Calculated properties

DD-PBE0 on HSE06 geometries gives Hg_Si in β-Si3N4 (charge -3, spin 1/2, about Cs symmetry, nucleus: N with 3 Si at 1.72 to 1.77 Å, 3.09 Å from the atom with the most spin, mean of 2 alike) (remark: this charge is never the stable one) an isotropic ¹⁴N hyperfine coupling a of 2.69 MHz, an axial ¹⁴N hyperfine coupling b (A∥ = a + 2b) of 0.88 MHz, a quadrupole coupling eQVzz/h of ¹⁴N of -2.33 MHz and a net spin on the atom (in its Voronoi cell) of 0.022 electrons.
r2SCAN+rVV10 predicts that the etch step SF6(g) → 2 F (each on 1 Ru) + SF4 (near the surface, with no covalent bond to it) (SF6 breaking its S-F bond) on bare RuO2(110) (1.18 nm² cell) (remark: r2SCAN+rVV10's magnetism here may be an artefact) has a Bader charge of the reacting Ru atom at the transition state of 1.80 e, a Bader charge of the reacting S atom at the transition state of 3.55 e and a Bader charge of the reacting F atom at the transition state of -0.58 e.
RPBE//rev-vdW-DF2 predicts that the reaction Ru(C6H6)(chd)* → Ru(cyclo[CH2CHCHCHCHCH])(C6H6)* + H* on Ru(10-15) precovered with 5.9 NH per nm² (1.69 nm² cell, chd: 1,3-cyclohexadiene) (remark: the layer rearranges into a higher form than its reference, and a lower one may exist; the barrier may be far too high, as the path may not begin at the reactant's lowest pose; the search may have missed a lower arrangement of the layer; DFT didn't follow the whole path; the reactant is unbound in this method, so this means little) has an activation barrier from the adsorbed reactant of 1.34 eV.
hybrid DFT (HSE06) predicts that Ag_Hf in HfZrO4 [Pc, No. 7] (polar orthorhombic phase, Hf and Zr in alternate (001) planes, charge 0, spin 1/2, about C1 symmetry, nucleus: O with 2 Hf at 2.10 to 2.14 Å, 1 Zr at 2.19 Å and 1 O at 2.20 Å, 2.2 Å from the atom with the most spin) has a principal ¹⁷O hyperfine value (smallest in size) of 3.01 MHz, a principal ¹⁷O hyperfine value (middle in size) of 3.50 MHz, a principal ¹⁷O hyperfine value (largest in size) of -168 MHz and a core-polarization part of the isotropic ¹⁷O hyperfine coupling of 49.1 MHz.